| Compound | Space group | System | Method | Result |
|---|---|---|---|---|
| YFeCoGe$_2$ | I$\bar{4}$m2 | double counting: fixed, kelvin: 600 | PBEsol+DMFT at 600 K with a fixed double counting, paramagnetic | PM-state E$_{gap}$ (DMFT) 0.0 eV; mass enhancement m*/m from DFT+DMFT 2.1; DMFT-calculated electronic heat capacity coefficient per f.u. 25.3 mJ/(mol K²); max. long-lived local moment m$_z$ (DMFT, PM phase) 1.2 μ_B; largest DMFT instantaneous on-site magnetic moment (z component) 2.08 μ_B |
| K$_2$Sr(O$_2$)$_2$ | Ibam | - | r²SCAN | volumetric mass density 3.26 g/cm³; cohesive energy 3.70 eV/atom |
| Y2FeMoO7 | #74 | - | r2SCANh | band gap calculated with the r2SCANh hybrid functional 1.28 eV; E$_g$,dir − E$_g$ (r2SCANh) 0.20 eV |
| KCrSnS$_4$ | P2$_1$/m | - | r2SCAN+rVV10 | maximum atomic magnetic moment μ$_{max}$ 2.76 μ_B; magnetization 0.00 T; E(lowest non-FM order) − E(FM) -21 meV per magnetic atom |
| TlAu$_3$S$_2$ | P$\bar{3}$m1 | - | HSEsol | calculated energy band gap 1.24 eV |
| ZnVO$_3$ | Cmcm | - | PBE+U | ΔH$_f$ -2.18 eV/atom |
| Ba2MnSbO6 | R-3m | - | r2SCAN+U | cell volume per atom 14.6 Å3/atom |
| Cs3Na(CN)2 | P-3m1 | - | r²SCAN | volumetric mass density 2.42 g/cm³; ΔE vs. competing phases 165 meV per atom; cohesive energy 3.69 eV/atom |
| BiGaO$_3$ | Cm | - | rev-vdW-DF2 | cell volume per atom 13.2 Å3/atom |
| CsHg$_4$P$_3$ | P4/mmm | - | r2SCAN+rVV10 | volumetric mass density 8.25 g/cm³; cohesive energy 1.74 eV/atom; DOS(E$_F$) 0.202 per eV per atom |
| Cu$_2$MgAl$_2$Te$_5$ | Cm | - | r²SCAN | calculated direct band gap 1.08 eV |
| RbNi(SeH)Se | Fmm2 | - | HSE | calculated energy band gap 1.42 eV |
| LuInO$_3$ | Pnma | - | r²SCAN | calculated energy band gap 3.23 eV |
| Fe4Rh3Ir | Im-3m | - | r²SCAN | maximum atomic magnetic moment μ$_{max}$ 3.41 μ_B; magnetization 1.90 T; absolute value of the spin polarization at E$_F$ 81 %; E(lowest non-FM order) − E(FM) 6.9 meV per magnetic atom |
| Cs$_2$YGaBr$_6$ | Fm$\bar{3}$m | - | r2SCAN+rVV10 | magnetic moment 0.00 Bohr magnetons per atom |
| Cs$_2$Rb$_4$SbP | R$\bar{3}$m | - | r2SCAN+rVV10 | ΔH$_f$ -0.43 eV/atom |